According to PET-MAD-S 1.6+D3(BJ) (machine-learned potential), YCuSTe [P2_1/c, no. 14] has a V/N of 21 A^3/atom.
According to MGGAC, the MgTiAu4(101) surface [P4/mmm, no. 123] (film thickness 12.7 Å) has an electron work function of 4.6 eV.
At the r²SCAN level, InGa4AlAs6 [P3, no. 143] shows an effective mass of electrons of 0.06 m₀.
At the HSE level, a neutral vacancy on the tantalum sublattice (site 1 of 5) in HfTa7C8 [P2/m, no. 10] (supercell size: 32 atoms, reference: pure elements) (remark: doubtful: it includes the strain energy of another functional's geometry) shows an E_form of 4.7 eV.